## Zn3HgW2O8 (P1)
LC-ωPBE results
calculated band gap: 6.36 eV

## SnInZr (Cmcm)
mBEEF results
calculated band gap: 0.00 eV

## Sc2SiGe (Amm2)
N12-SX results
calculated band gap: 0.00 eV

## SnSi3 (R3m), +1.6% biaxial strain in the (0001) plane
QSGW results
calculated band gap: 0.91 eV

## RhFr2F5 (P4/mmm), -1% biaxial strain in the (001) plane
PBEsol results
calculated band gap: 0.00 eV

## pyrochlore V2Lu2O7 (Fd-3m), at 6 GPa
PBEsol results
calculated band gap: 0.00 eV

## FePtNi2B2 (Fmm2)
r2SCAN results
calculated band gap: 0.00 eV

## antifluorite dilithium telluride
LC-ωPBE results
calculated band gap: 7.33 eV